We ran r2SCAN on Sc4Ni3 [C2/m] and found that its Sc 3d PDOS at EF (states/eV/Sc atom) is 0.67 and its Ni 3d PDOS at EF (states/eV/Ni atom) is 0.20. We ran r2SCAN on Y3RhIr2In2Ge [Amm2] and found that its Y 4d PDOS at EF (states/eV/Y atom) is 0.63, its Rh 4d PDOS at EF (states/eV/Rh atom) is 0.47, its Ir 5d PDOS at EF (states/eV/Ir atom) is 0.43, its In 5s PDOS at EF (states/eV/In atom) is 0.042, its In 5p PDOS at EF (states/eV/In atom) is 0.60 and its Ge 4s PDOS at EF (states/eV/Ge atom) is 0.034. When MgAgAu2 [I4/mmm] is calculated with r2SCAN, the Ag 4d PDOS at EF (states/eV/Ag atom) is 0.036 and the Au 5d PDOS at EF (states/eV/Au atom) is 0.067. We ran r2SCAN on AcH2 [Fm-3m] and found that its Ac 6d PDOS at EF (states/eV/Ac atom) is 0.70, its Ac 5f PDOS at EF (states/eV/Ac atom) is 0.10 and its H 1s PDOS at EF (states/eV/H atom) is 0.006. When Mg4InGa2 [P1] is calculated with r2SCAN, the In 5s PDOS at EF (states/eV/In atom) is 0.070, the In 5p PDOS at EF (states/eV/In atom) is 0.53, the Ga 4s PDOS at EF (states/eV/Ga atom) is 0.081 and the Ga 4p PDOS at EF (states/eV/Ga atom) is 0.46. We ran r²SCAN+rVV10 on LaTh3As4 [Cmmm] and found that its La 5d PDOS at EF (states/eV/La atom) is 0.55, its La 4f PDOS at EF (states/eV/La atom) is 0.11, its Th 6d PDOS at EF (states/eV/Th atom) is 0.63, its Th 5f PDOS at EF (states/eV/Th atom) is 0.34, its As 4s PDOS at EF (states/eV/As atom) is 0.003 and its As 4p PDOS at EF (states/eV/As atom) is 0.084. We ran r2SCAN on Ba2PtGa7 [P-4m2] and found that its Ba 5d PDOS at EF (states/eV/Ba atom) is 0.51, its Pt 5d PDOS at EF (states/eV/Pt atom) is 0.37, its Ga 4s PDOS at EF (states/eV/Ga atom) is 0.050 and its Ga 4p PDOS at EF (states/eV/Ga atom) is 0.33. When LaMgZn [Pmma] is calculated with r2SCAN, the La 5d PDOS at EF (states/eV/La atom) is 1.26, the La 4f PDOS at EF (states/eV/La atom) is 0.13 and the Zn 3d PDOS at EF (states/eV/Zn atom) is 0.012. We ran r2SCAN on Re6P13 [R-3] and found that its Re 5d PDOS at EF (states/eV/Re atom) is 0.84 and its P 3p PDOS at EF (states/eV/P atom) is 0.13. We ran r2SCAN on TiMn3Pd12 [P4/mmm] and found that its Ti 3d PDOS at EF (states/eV/Ti atom) is 0.53, its Mn 3d PDOS at EF (states/eV/Mn atom) is 0.18 and its Pd 4d PDOS at EF (states/eV/Pd atom) is 0.65. We ran r2SCAN on Ca2IrAuN [P4/mmm] and found that its Ca 3d PDOS at EF (states/eV/Ca atom) is 0.30, its Ir 5d PDOS at EF (states/eV/Ir atom) is 0.37, its Au 5d PDOS at EF (states/eV/Au atom) is 0.033 and its N 2p PDOS at EF (states/eV/N atom) is 0.20. When YGa5 [Cmmm] is calculated with r2SCAN, the Y 4d PDOS at EF (states/eV/Y atom) is 0.48, the Ga 4s PDOS at EF (states/eV/Ga atom) is 0.081 and the Ga 4p PDOS at EF (states/eV/Ga atom) is 0.27.